Computed values

compound, case, method, remark, result
"amorphous mixed oxide of indium, gallium and zinc in the atomic proportions 3:2:1", "O atom (neighbours Ga at 1.91 Å (which has 4 O), In at 2.15 Å (4 O), In at 2.15 Å (6 O), Zn at 2.18 Å (5 O); 3.19 Å from the defect) at an O vacancy with one H 3.1 Å away (charge 0; as H on metal; the missing O was bonded to 2 In and 2 Ga; the metals nearest to the vacant site are Zn at 2.2 Å, In at 2.2 Å, In at 2.3 Å, In at 2.5 Å and Ga at 3.6 Å)", HSE06 on r2SCAN geometries, a learned potential made the glass; it may ionize in a larger cell; this form is never the stable one in HSE06, net s spin on the atom (in its PAW sphere) 0.009 electrons; net p spin on the atom (in its PAW sphere) 0.037 electrons
amorphous InGaZnO4, "In atom (neighbours O at 2.02, 2.07, 2.08 and 2.18 Å; nearest metal Ga at 2.98 Å; 1.85 Å from the defect) at an O vacancy with one H 4.1 Å away (charge 0; as H on metal; the missing O was bonded to 2 In, 1 Ga and 1 Zn; the metals nearest to the vacant site are In at 1.9 Å, In at 2.1 Å, Zn at 2.2 Å, Ga at 3.3 Å and Ga at 3.4 Å)", HSE06 on r2SCAN geometries, a learned potential made the glass; it may ionize in a larger cell; this form is never the stable one in HSE06, net s spin on the atom (in its PAW sphere) 0.015 electrons; net p spin on the atom (in its PAW sphere) 0.018 electrons; net d spin on the atom (in its PAW sphere) 0.012 electrons
non-crystalline Ga2O3, "Ga atom (neighbours O at 1.86, 1.90, 1.92, 1.97 and 1.99 Å; nearest metal Ga at 2.95 Å; 3.68 Å from the defect) at an O vacancy holding one H (charge 0; as H on metal; the missing O was bonded to 3 Ga; nearest metals Ga at 1.9 Å, Ga at 2.2 Å, Ga at 2.3 Å, Ga at 3.0 Å and Ga at 3.5 Å)", HSE06 on r2SCAN geometries, a learned potential made the glass; this form is never the stable one in HSE06, net s spin on the atom (in its PAW sphere) 0.002 electrons; net p spin on the atom (in its PAW sphere) 0.002 electrons; net d spin on the atom (in its PAW sphere) 0.001 electrons
"amorphous mixed oxide of indium, gallium and zinc in the atomic proportions 1:3:6", "Ga atom (neighbours O at 1.83, 1.87, 1.88 and 1.93 Å; nearest metal Ga at 2.93 Å; 4.08 Å from the defect) at an O vacancy holding one H (charge 0; as H on metal; the missing O was bonded to 1 Ga and 3 Zn; nearest metals Zn at 1.8 Å, Zn at 2.0 Å, Ga at 2.2 Å, Zn at 2.5 Å and Zn at 3.2 Å)", LAK on r2SCAN geometries, a learned potential made the glass; this form is never the stable one in HSE06, net s spin on the atom (in its PAW sphere) 0.007 electrons; net p spin on the atom (in its PAW sphere) 0.006 electrons; net d spin on the atom (in its PAW sphere) 0.005 electrons
amorphous ternary oxide containing gallium and zinc in a mole ratio of 1 to 5, "H atom (neighbours Zn at 1.68 Å (which has 3 O), Zn at 1.68 Å (3 O); nearest O at 2.83 and 2.91 Å) at an O vacancy holding one H (charge 0; as H on metal; the missing O was bonded to 4 Zn; nearest metals Zn at 2.0 Å, Zn at 2.0 Å, Zn at 2.1 Å, Zn at 2.3 Å and Zn at 3.5 Å)", HSE06 on r2SCAN geometries, a learned potential made the glass; it may ionize in a larger cell; this form is never the stable one in HSE06, net s spin on the atom (in its PAW sphere) 0.015 electrons
"amorphous mixed oxide of indium, gallium and zinc in the atomic proportions 2:3:1", "In atom (neighbours O at 2.04, 2.07, 2.10 and 2.41 Å; nearest metal Zn at 2.93 Å; 1.41 Å from the defect) at an O vacancy (charge +1; the missing O was bonded to 1 In and 2 Ga; nearest metals In at 1.4 Å, Ga at 2.0 Å, Ga at 2.4 Å, In at 3.3 Å and Zn at 3.5 Å)", DFT (r2SCAN), a learned potential made the glass; this form is never the stable one in HSE06, net s spin on the atom (in its PAW sphere) 0.041 electrons; net p spin on the atom (in its PAW sphere) 0.047 electrons; net d spin on the atom (in its PAW sphere) 0.013 electrons
amorphous ternary oxide containing indium and zinc in a mole ratio of 5 to 1, "In atom (neighbours O at 2.10, 2.12, 2.15, 2.18 and 2.23 Å; nearest metal In at 3.04 Å; 2.2 Å from the defect) at an O vacancy with one H 3.6 Å away (charge 0; as H on metal; the missing O was bonded to 4 In; the metals nearest to the vacant site are In at 2.0 Å, In at 2.2 Å, In at 2.4 Å, In at 2.5 Å and In at 3.5 Å)", HSE06 on r2SCAN geometries, a learned potential made the glass; it may ionize in a larger cell; this form is never the stable one in HSE06, net s spin on the atom (in its PAW sphere) 0.032 electrons; net p spin on the atom (in its PAW sphere) 0.028 electrons; net d spin on the atom (in its PAW sphere) 0.010 electrons
"amorphous mixed oxide of indium, gallium and zinc in the atomic proportions 3:1:1", "H atom (neighbours Zn at 1.66 Å (which has 4 O), In at 2.15 Å (5 O), In at 2.36 Å (5 O); nearest O at 2.42 and 2.47 Å) at an O vacancy with one H 2.9 Å away (charge 0; as H on metal; the missing O was bonded to 2 In, 1 Ga and 1 Zn; the metals nearest to the vacant site are Ga at 1.6 Å, In at 2.2 Å, In at 2.3 Å, Zn at 2.4 Å and Ga at 3.2 Å)", HSE06 on r2SCAN geometries, a learned potential made the glass; the structure isn't a minimum in HSE06; it may ionize in a larger cell; this form is never the stable one in HSE06, net s spin on the atom (in its PAW sphere) 0.012 electrons
"amorphous mixed oxide of indium, gallium and zinc in the atomic proportions 10:1:1", "In atom (neighbours O at 2.06, 2.07, 2.20 and 2.24 Å; nearest metal In at 2.98 Å; 1.99 Å from the defect) at an O vacancy holding one H (charge 0; as H on metal; the missing O was bonded to 4 In; nearest metals In at 1.9 Å, In at 2.0 Å, In at 2.5 Å, In at 2.9 Å and In at 4.1 Å)", LAK on r2SCAN geometries, a learned potential made the glass; it may ionize in a larger cell; this form is never the stable one in HSE06, net s spin on the atom (in its PAW sphere) 0.056 electrons; net p spin on the atom (in its PAW sphere) 0.049 electrons; net d spin on the atom (in its PAW sphere) 0.006 electrons
"amorphous mixed oxide of indium, gallium and zinc in the atomic proportions 1:4:1", "In atom (neighbours O at 2.04, 2.06, 2.17, 2.22 and 2.57 Å; nearest metal Ga at 3.23 Å; 4.25 Å from the defect) at an O vacancy holding one H (charge 0; as H on metal; the missing O was bonded to 1 In, 1 Ga and 1 Zn; nearest metals In at 1.9 Å, Ga at 1.9 Å, Zn at 2.3 Å, Ga at 3.5 Å and Ga at 3.7 Å)", LAK on r2SCAN geometries, a learned potential made the glass; it may ionize in a larger cell; this form is never the stable one in HSE06, net s spin on the atom (in its PAW sphere) 0.026 electrons; net p spin on the atom (in its PAW sphere) 0.001 electrons; net d spin on the atom (in its PAW sphere) -0.001 electrons
amorphous ternary oxide containing indium and gallium in a mole ratio of 1 to 5, "O atom (neighbours Ga at 1.80 Å (which has 4 O), Ga at 1.98 Å (5 O), In at 2.19 Å (4 O); 2.37 Å from the defect) at an O vacancy with one H 2.8 Å away (charge 0; as H on metal; the missing O was bonded to 1 In and 2 Ga; the metals nearest to the vacant site are Ga at 2.1 Å, In at 2.2 Å, Ga at 2.6 Å, In at 2.8 Å and Ga at 3.2 Å)", DFT (r2SCAN), a learned potential made the glass; this form is never the stable one in HSE06, net s spin on the atom (in its PAW sphere) 0.004 electrons; net p spin on the atom (in its PAW sphere) 0.060 electrons
amorphous ternary oxide containing gallium and zinc in a mole ratio of 5 to 1, "Ga atom (neighbours O at 1.89, 1.91 and 1.91 Å; nearest metal Zn at 2.97 Å; 2.06 Å from the defect) with the most spin in its sphere at an O vacancy holding one H (charge 0; as H on metal; the missing O was bonded to 3 Ga; nearest metals Ga at 2.0 Å, Ga at 2.0 Å, Ga at 2.1 Å, Ga at 3.2 Å and Ga at 3.4 Å)", HSE06 on r2SCAN geometries, a learned potential made the glass; it may ionize in a larger cell; this form is never the stable one in HSE06, net s spin on the atom (in its PAW sphere) 0.221 electrons; net p spin on the atom (in its PAW sphere) 0.103 electrons; net d spin on the atom (in its PAW sphere) 0.005 electrons